Calculations on a (20-1)-oriented surface of AgAuTe [C2/m] with the study of adsorption in HSE06 (starting from r2SCAN's structures) yield an adsorption energy of O by HSE06 of 2.45 eV, an adsorption energy of S by HSE06 of 0.79 eV and an adsorption energy of O less that of S by HSE06 of 1.666 eV.